DFT results

B3LYP-D4/C-PCM run on second transition state of Ga-As bond breaking during aqueous etching of GaAs with HF (modeled by the Ga(OH)₂(H₂O)-AsH₂ cluster), 6 further explicit waters, etchant at 1 mol/L, a path on which the metal first binds the new group; at this point: 2 H transfers finished: Ga(central)–As(leaving) bond length = 2.428 Å, magnitude of the imaginary vibrational frequency = 880 cm^-1
HSE06 + transition-state theory with r2SCAN prefactors run on hydrogen interstitial in a-Ga₂O₃, N = 180 atoms, sample 6 (remark: a learned potential made the glass; the activation energy is too high, to judge by measurements) finished: log₁₀(D₀ / cm² s⁻¹) for charge state +1, 100–400 °C = -1.4
DFT-HSE06 run on ferroelectric orthorhombic HfO₂, hafnium-site indium, total spin moment of 0 μB in the -1 charge state and 1 μB in the -2 charge state (remark: one charge is never the lowest (negative U); from an extrapolated curve; such values missed their lab check) finished: relaxation energy in charge state -2, from the equilibrium geometry of charge state -1 = 0.84 eV, Huang-Rhys parameter for charge state -2, from the relaxed geometry of charge state -1 = 20
HSE06 ΔSCF on r2SCAN+rVV10 geometries run on fluorinated hexagonal (wurtzite) ZnO(10-10) with a surface F density of 11.9 nm⁻², surface Zn atom (bonded to 2 F and 2 O, and to Br of the adsorbate; 2.6 Å below the adsorbate-free surface's top heavy atom) beside reacted HBr (split into Br (on Zn) and H (on O)), coverage 0.75 × 10¹⁴ cm⁻² (remark: its lab check passed, but had no case like this; the surface is metastable, as it has a lower form; its calibration, in a metal, may not carry over; other products may be lower) finished: BE(Zn 2p3/2) relative to E_vac of the surface prior to adsorption (single-line experimental calibration) = 1028.77 eV
r2SCAN+rVV10 run on supported Nb_2 cluster on W(110) with a half-monolayer (2×1) adlayer of O in 3-fold hollows, lowest energy found, reactions with the surface allowed (remark: this method missed its lab check; it reacts with the surface, and a lower structure may well be missing) finished: energy released per atom when isolated adatoms aggregate into the cluster (positive if exothermic) = 1.04 eV, E/atom above the bulk metal = 0.16 eV, energy released per atom on forming the adsorbed cluster from free gas-phase atoms (positive if exothermic) = 6.60 eV
r2SCAN ΔSCF on r2SCAN+rVV10 geometries run on clean (10-10) surface of GaN, Zr atom (bonded to 4 Cl, and to 2 N of the surface) of intact adsorbed ZrCl4, coverage 1.01 × 10¹⁴ cm⁻² (remark: not checked against measurements; less sure, as electrons probably drifted into a level that the hole pulls down; less sure for a transition metal in a compound) finished: ΔEB(Zr 3d5/2) relative to Zr bound to 4 Cl in ZrCl₄(g) = -2.18 eV, screening contribution to the Zr 3d5/2 binding energy shift with respect to Zr bound to 4 Cl atoms in gaseous ZrCl₄ = -2.02 eV
harmonic transition-state theory on r2SCAN+rVV10//rev-vdW-DF2 run on reaction ScCp3* → Sc(cyclo[CCHCHCHCH])Cp2* + H* on Al/Sc-terminated Al3Sc(111) precovered with 15.3 Al per nm², surface cell area 2.03 nm² (remark: the same calculation in rev-vdW-DF2 missed its lab check on clean surfaces' barriers; the surface itself rearranges; the barrier may be too high, as the path starts above the reactants' lowest state; a lower path, on which other bonds change too, may exist; the barrier may be too low, as DFT didn't follow the whole path; may be too fast, as any rise to the separated fragments isn't counted) finished: lg(k_fwd/s⁻¹) at 200 °C = 3.6, lg(k_fwd/s⁻¹) at 300 °C = 5.1, lg(k_fwd/s⁻¹) at 400 °C = 6.2
DFT-HSE06 run on antiferrodistortive SrTiO₃, titanium-site nickel, charge -2, spin 1, about C4h symmetry, nucleus: O with 1 Ti at 1.82 Å, 1 Ni at 2.04 Å and 4 Sr at 2.70 to 2.76 Å, 2.04 Å from the atom with the most spin, mean of 6 alike (remark: some of the distortion may be the host's own) finished: isotropic part of the ¹⁷O hyperfine tensor = -24.6 MHz, ¹⁷O anisotropic HFCC A_aniso (A∥ = A_iso + 2A_aniso) = -3.69 MHz, ¹⁷O quadrupolar coupling constant CQ = -1.03 MHz, asymmetry parameter of the electric-field-gradient (EFG) tensor = 0.02, net unpaired spin inside the atomic Voronoi polyhedron = 0.034 electrons, s-orbital spin population in the atom's PAW sphere = 0.006 electrons
DFT-HSE06 run on wurtzite AlN (P63mc), S on N's site next to Zr on Al's site, charge -1, spin 1/2, about C1 symmetry, nucleus: Al with 3 N at 1.85 to 1.87 Å and 1 S at 2.18 Å, 3.76 Å from the atom with the most spin (remark: the ground state is unsure; the isotropic part lacks core polarization) finished: aluminum-27 A-tensor principal value closest to zero = 31.1 MHz, aluminum-27 A-tensor principal value ranked second by magnitude = 31.4 MHz, largest-magnitude principal component of A(²⁷Al) = 38.6 MHz
DFT-HSE06 run on MgO, oxygen-site nitrogen paired with a magnesium vacancy, charge -1, spin 1, about C2v symmetry, nucleus: N with 5 Mg at 2.19 to 2.24 Å, part of the defect and with the most spin finished: isotropic hyperfine parameter A_iso of ¹⁴N = 13.7 MHz, ¹⁴N dipolar HFCC A_dip (A∥ = A_iso + 2A_dip) = -19.8 MHz, ¹⁴N quadrupole coupling constant e²qQ/h = -7.39 MHz, asymmetry parameter of the electric-field-gradient (EFG) tensor = 0.04, net unpaired spin inside the atomic Voronoi polyhedron = 1.638 electrons, s-orbital spin population in the atom's PAW sphere = 0.032 electrons
HSE06 on r2SCAN geometries run on a-In–Ga–Zn–O with cation ratio In:Ga:Zn = 2:3:1, O atom (bonded to 1 In and 2 Ga; 1.95 Å from the defect) at interstitial H (charge +1; as a hydroxyl; nearest metals Ga at 2.5 Å, In at 2.6 Å, Ga at 2.7 Å, In at 2.9 Å and Ga at 2.9 Å) (remark: such values missed their lab check; a learned potential made the glass) finished: ¹⁷O C_Q = -5.12 MHz
PBEsol ΔSCF on r2SCAN+rVV10 geometries run on hydroxylated (0001) surface of α-Al₂O₃ with a bridging OH density of 15.3 nm⁻², N atom (in a molecule with no bond to the surface; bonded to 2 C and W; one of 2 alike) of intact adsorbed W(NtBu)2(NMe2)2, coverage 0.73 × 10¹⁴ cm⁻² (remark: not checked against measurements) finished: N 1s CLS vs. N bonded to 2 C and W in the free W(NtBu)2(NMe2)2 molecule = -0.73 eV